Crystal & Symmetry & System & Method & Result & expt. \\
\hline
ordered Ge0.125Si0.875C & P3m1 & - & PBE & static dielectric constant 11 & - \\
AlFe3O6 & R3 & +1.6% uniaxial strain along [0001], other dimensions held & PBE & mean NN distance 1.920 Å; shortest bond length from Al to its first coordination sphere 1.894 Å; longest Al–X distance (X = first-shell neighbor) 1.990 Å & - \\
O8Si3Ti & Cmmm & - & PET-OMat-S (machine-learned potential) & volume 9 A^3/atom & - \\
cubic BaTiO3 & Pm-3m & - & GW (G0W0 from PBE) & calculated VBM–CBM gap 3.0 eV & band gap = 3.41 eV (thermal gap from high-temperature equilibrium conductivity (above 600 C), conductivity minimum vs PO2) \\
CuGeIn2O6 & P-6m2 & +2.4% biaxial strain in the (0001) plane & r2SCAN & total magnetic moment per atom 0.1 μB per atom & - \\
rocksalt AsIn & Fm-3m & +1.6% uniaxial strain along [110] & PBEsol & crystallographic density Dx 6.937 g/cm3; mean NN distance 2.822 Å; shortest bond length from In to its first coordination sphere 2.822 Å; longest In–X distance (X = first-shell neighbor) 2.837 Å; mean transverse strain ε_trans -0.543 % & unstrained AsIn (cubic, F-43m): density = 5.667 g/cm³ (300 K) \\
ordered W0.75Mo0.25S2 & P-6m2 & +2.25% shear strain between [1-100] and [0001] & SevenNet-0+D3(BJ) (machine-learned potential) & total energy per atom referenced to zero strain 0.405 meV atom⁻¹; shearing stress (τ) 0.320 GPa & - \\
CuMn3N & P-4m2 & - & PBEsol & DOS near EF (about ±0.4 eV) 0.823 states/eV per atom; maximum spin magnetic moment on a single atom 2.842 μ_B & CuMn3N (tetragonal, P4/mmm): ordered moment = 2.85 μB (for Mn, Mn I and II sites, approximate) \\